{"compound": "triclinic C₃₀H₃₆Cl₄Mn₂N₆", "space_group": "P1̄, no. 2", "method": "r2SCAN+rVV10", "cell volume per atom [Å³/atom]": 10}
{"compound": "monoclinic PdIn₈Sn₂", "space_group": "C2/m, no. 12", "method": "r2SCAN meta-GGA", "nearest-neighbour bond length d(Pd–In) [Å]": 2.80, "nearest-neighbour bond length d(In–Sn) [Å]": 3.08}
{"compound": "orthorhombic YIrSi", "space_group": "Pnma, no. 62", "method": "r2SCAN meta-GGA", "⟨ε_2^inter⟩ (800–2500 nm)": 22}
{"compound": "orthorhombic Sc₂Pt₄AlGe", "space_group": "Amm2, no. 38", "method": "r2SCAN meta-GGA", "⟨ε_2^inter⟩ (800–2500 nm)": 18}
{"compound": "MoMn2GeN", "space_group": "P4/mmm", "method": "r2SCAN meta-GGA", "ρλ along the worst axis [×10⁻¹⁶ Ω m²]": 12.1}
{"compound": "monoclinic ZnPH", "space_group": "Cc, no. 9", "method": "r2SCAN meta-GGA", "computed direct gap E_g^dir [eV]": 1.96}
{"compound": "orthorhombic Ca₆Ag₂Al", "space_group": "Fmmm, no. 69", "method": "r2SCAN meta-GGA", "N(E_F) [per eV per atom]": 0.58}
{"compound": "TlFeUSe3", "space_group": "Cmcm", "method": "r2SCAN+rVV10", "ρλ along the worst axis [×10⁻¹⁶ Ω m²]": 284, "degree of transport spin polarisation [%]": -100}
{"compound": "monoclinic Y₅Au", "space_group": "C2/m, no. 12", "method": "r2SCAN meta-GGA", "Y 4d electron count per atom (filled states)": 2.1, "occupied Y 4d band center relative to the Fermi level [eV]": -1.08, "Au 5d electron count per atom (filled states)": 9.5, "occupied Au 5d band center relative to the Fermi level [eV]": -5.07}
{"compound": "monoclinic TaW₅", "space_group": "C2/m, no. 12", "method": "r2SCAN meta-GGA", "ε″ (interband, 0.5 eV)": 36, "ε″ (interband, 0.75 eV)": 27, "ε″ (interband, 1 eV)": 34, "ε″ (interband, 1.25 eV)": 33, "ε″ (interband, 1.5 eV)": 29, "ε″ (interband, 2 eV)": 24}
{"compound": "CsNpF8", "space_group": "P4/nmm", "method": "r2SCAN shifted to the HSE06 gap", "direct absorption onset at α = 1 μm⁻¹ [eV]": 3.45, "computed E_onset − E_g [eV]": 0.01, "direct absorption onset at α = 10 μm⁻¹ [eV]": 3.50, "absorption coefficient at 589 nm from direct transitions [per μm]": 0.00, "maximum theoretical PV efficiency for a 0.5-micrometer-thick absorber (direct absorption only) [%]": 1.5}
{"compound": "LuNi4Cd", "space_group": "F-43m", "method": "r2SCAN meta-GGA", "unscreened Drude plasma energy [eV]": 3.82, "lowest plasmon energy [eV]": 8.97, "localised surface plasmon Q factor (−ε_1/ε_2) for 633 nm light": 0.67, "α_s (opaque sample) [%]": 37, "VLT (10 nm film) [%]": 31, "⟨ε_2^inter⟩ (800–2500 nm)": 53}